| crystal | system | method | remark | Rice-Wang change in work of separation per solute atom, solute at its most stable site on either fracture surface (negative if embrittling) [eV] | ΔW_sep (solute at its lowest-energy fracture-surface site) [J m-2] |
|---|---|---|---|---|---|
| Si at the Σ5 (310)[001] symmetric tilt grain boundary in bcc W | one solute atom per 0.79 nm² | r²SCAN | only its sign was checked against measurements | -1.63 | -0.33 |